Gd3S2F4 in I4/mmm, tetragonal was studied in r2SCAN (remark: doubtful: the average over energy may be far from the value at the Fermi level itself, and can even change the other way), where its density of electronic states g(E) within roughly 0.2 eV on either side of the Fermi level equals 1.189 states/eV per atom.
Within r2SCAN, Co3CuNi4 in Cm (+3% biaxial strain in the (001) plane, other dimensions held) is found to have a density of electronic states g(E) within roughly 0.2 eV on either side of the Fermi level of 0.938 states/eV per atom, a spin polarization around the Fermi energy of -69.05 %, a largest atomic spin magnetic moment of 2.058 Bohr magnetons, an E_strain of 28.50 meV per atom and an average in-plane stress (tensile positive) of 13.00 GPa.
Within BEEF-vdW, ZnCo2Lu3 in P4/mmm, tetragonal is found to have a density of electronic states g(E) within roughly 0.2 eV on either side of the Fermi level of 0.568 states/eV per atom, a spin polarization around the Fermi energy of 4.30 % and a largest atomic spin magnetic moment of 0.718 Bohr magnetons.
CrFe4Rh in F-43m (+1.5% biaxial strain in the (001) plane) was studied in LDA (remark: doubtful), where its density of electronic states g(E) within roughly 0.2 eV on either side of the Fermi level equals 0.946 states/eV per atom, its spin polarization around the Fermi energy equals 27.12 %, its largest atomic spin magnetic moment equals 1.613 Bohr magnetons, its spin-orbit-induced magnetic anisotropy energy (positive for an easy axis) equals -0.020 meV per atom, its magneto-crystalline anisotropy energy (MAE) per volume (positive values favour an easy axis) equals -0.292 MJ/m³ and its orbital contribution to the magnetic moment of the most magnetic element equals 0.013 Bohr magnetons.
Al6ScMg in P4/mmm, tetragonal (-0.5% biaxial strain in the (001) plane) was studied in MS-B86bl, where its density of electronic states g(E) within roughly 0.2 eV on either side of the Fermi level equals 0.386 states/eV per atom, its E_strain equals 0.477 meV per atom and its average in-plane stress (tensile positive) equals -0.903 GPa.
Sn2InCo4Sb in I4/mmm, tetragonal (on the lattice of Ag4InSn2Sb) was studied in GAM, where its density of electronic states g(E) within roughly 0.2 eV on either side of the Fermi level equals 2.504 states/eV per atom, its spin polarization around the Fermi energy equals -77.53 % and its largest atomic spin magnetic moment equals 1.900 Bohr magnetons.
Al4Mo3 in I4/mmm, tetragonal was studied in SCAN, where its density of electronic states g(E) within roughly 0.2 eV on either side of the Fermi level equals 0.630 states/eV per atom.
PtSnVS6 in Cm, monoclinic was studied in rev-vdW-DF2, where its density of electronic states g(E) within roughly 0.2 eV on either side of the Fermi level equals 0.435 states/eV per atom, its spin polarization around the Fermi energy equals 85.63 % and its largest atomic spin magnetic moment equals 1.089 Bohr magnetons.
Within PBEsol, alpha-hafnium is found to have a density of electronic states g(E) within roughly 0.2 eV on either side of the Fermi level of 0.809 states/eV per atom, a ⟨vF⟩ of 3.926 10⁵ m/s and an energy per atom referenced to the R-3m structure of -34.85 meV per atom.
InCo2AsP in Fmm2 was studied in LDA, where its density of electronic states g(E) within roughly 0.2 eV on either side of the Fermi level equals 0.667 states/eV per atom.
Within PBEsol, Co3Pt2 in P-3m1 (+1.5% biaxial strain in the (0001) plane) (remark: doubtful) is found to have a density of electronic states g(E) within roughly 0.2 eV on either side of the Fermi level of 1.042 states/eV per atom, a largest atomic spin magnetic moment of 1.877 Bohr magnetons and an E_strain of 8.980 meV per atom.
Within r2SCAN, Al5CuCo4 in R-3m, rhombohedral is found to have a density of electronic states g(E) within roughly 0.2 eV on either side of the Fermi level of 0.569 states/eV per atom.
CuInSTe in R3m was studied in PBEsol+SOC, where its density of electronic states g(E) within roughly 0.2 eV on either side of the Fermi level equals 0.266 states/eV per atom.
Within r2SCAN, Mn3Si in Fm-3m (+1% biaxial strain in the (001) plane) is found to have a density of electronic states g(E) within roughly 0.2 eV on either side of the Fermi level of 0.575 states/eV per atom, a ⟨vF⟩ of 2.606 10⁵ m/s, a spin polarization around the Fermi energy of 58.71 % and a largest atomic spin magnetic moment of 2.886 Bohr magnetons. Experiment gives unstrained Mn3Si (Heusler type, Fm-3m) an ordered moment of 2 μB (for Mn, Mn I site, approximate).
Within HSE06, Mo3NbCN3 in P3m1, trigonal is found to have a density of electronic states g(E) within roughly 0.2 eV on either side of the Fermi level of 0.242 states/eV per atom.
Within WC, Lu2Mo2C3 in C2/m (+1.5% biaxial strain in the (001) plane) is found to have a density of electronic states g(E) within roughly 0.2 eV on either side of the Fermi level of 0.324 states/eV per atom.
Ni2Ge in P-62m was studied in SCAN+rVV10 (remark: doubtful), where its density of electronic states g(E) within roughly 0.2 eV on either side of the Fermi level equals 0.324 states/eV per atom.
Within r2SCAN, Fe3Ni2 in P4/mmm is found to have a density of electronic states g(E) within roughly 0.2 eV on either side of the Fermi level of 0.657 states/eV per atom, a spin polarization around the Fermi energy of -60.68 % and a largest atomic spin magnetic moment of 2.955 Bohr magnetons. When Fe0.6Ni0.4 (alloy, Fm-3m) is measured, the ordered moment is 2.44 μB (polycrystal, for Fe, 298 K, disordered, neutron scattering).
Within v2-sregTM, SnZrSSe3 in Cm, monoclinic (+0.8% biaxial strain in the (100) plane) is found to have a density of electronic states g(E) within roughly 0.2 eV on either side of the Fermi level of 0.177 states/eV per atom.
Within WC, PbSn2ZnTe4 in P4mm is found to have a density of electronic states g(E) within roughly 0.2 eV on either side of the Fermi level of 0.195 states/eV per atom.
Ga2IrLa in Cmcm, orthorhombic was studied in HSE06, where its density of electronic states g(E) within roughly 0.2 eV on either side of the Fermi level equals 0.490 states/eV per atom.
MnTiSb in P4/nmm, tetragonal (+3.38% shear strain between [001] and [100]) was studied in r2SCAN, where its density of electronic states g(E) within roughly 0.2 eV on either side of the Fermi level equals 0.453 states/eV per atom, its E_strain equals 1.799 meV per atom and its shear stress σs equals 1.018 GPa.
Zn2SnTe3 in P-3m1 was studied in PBEsol, where its density of electronic states g(E) within roughly 0.2 eV on either side of the Fermi level equals 0.178 states/eV per atom, its modulus of rigidity (Hill average) equals 26.43 GPa, its Hill-averaged Young's modulus equals 68.92 GPa, its C11 equals 90.91 GPa, its C12 equals 39.29 GPa and its C13 equals 44.06 GPa.
Within HISS, SnMo3Nb3Ge in R3, rhombohedral is found to have a density of electronic states g(E) within roughly 0.2 eV on either side of the Fermi level of 0.277 states/eV per atom.
NbV5C4 in P4/m was studied in AM05, where its density of electronic states g(E) within roughly 0.2 eV on either side of the Fermi level equals 0.540 states/eV per atom.
SmAgSe2 in R-3m, rhombohedral was studied in PBEsol, where its density of electronic states g(E) within roughly 0.2 eV on either side of the Fermi level equals 2.528 states/eV per atom, its ⟨vF⟩ equals 0.605 10⁵ m/s, its spin polarization around the Fermi energy equals 93.13 % and its largest atomic spin magnetic moment equals 5.266 Bohr magnetons.
SnZn2Ba2 in C2/c, monoclinic was studied in PBEsol, where its density of electronic states g(E) within roughly 0.2 eV on either side of the Fermi level equals 0.691 states/eV per atom, its modulus of rigidity (Hill average) equals 13.87 GPa, its Hill-averaged Young's modulus equals 36.55 GPa, its Poisson's ratio νH in the Hill approximation equals 0.318, its polycrystalline longitudinal sound velocity equals 2.945 km/s and its polycrystalline transverse sound velocity equals 1.521 km/s.
Ga3CoSc3Ge2 in P-62m, hexagonal (-1.5% uniaxial strain along [1-100]) was studied in MS-B86bl, where its density of electronic states g(E) within roughly 0.2 eV on either side of the Fermi level equals 0.291 states/eV per atom.
Ni2RhIr7 in P3m1, trigonal was studied in r2SCAN (remark: doubtful: the average over energy may be far from the value at the Fermi level itself, and can even change the other way), where its density of electronic states g(E) within roughly 0.2 eV on either side of the Fermi level equals 1.320 states/eV per atom.
CrMn in P4/nmm, tetragonal was studied in PBEsol, where its density of electronic states g(E) within roughly 0.2 eV on either side of the Fermi level equals 1.285 states/eV per atom and its ⟨vF⟩ equals 2.469 10⁵ m/s.
CoMn2Si3 in Cmmm, orthorhombic was studied in PBEsol (remark: not the ground state), where its density of electronic states g(E) within roughly 0.2 eV on either side of the Fermi level equals 0.741 states/eV per atom, its spin polarization around the Fermi energy equals -42.47 %, its largest atomic spin magnetic moment equals 1.647 Bohr magnetons, its spin-orbit-induced magnetic anisotropy energy (positive for an easy axis) equals -0.024 meV per atom, its magneto-crystalline anisotropy energy (MAE) per volume (positive values favour an easy axis) equals -0.290 MJ/m³ and its orbital contribution to the magnetic moment of the most magnetic element equals 0.020 Bohr magnetons.
Within r2SCAN, Ru5Co4 in I4/mmm, tetragonal is found to have a density of electronic states g(E) within roughly 0.2 eV on either side of the Fermi level of 1.166 states/eV per atom.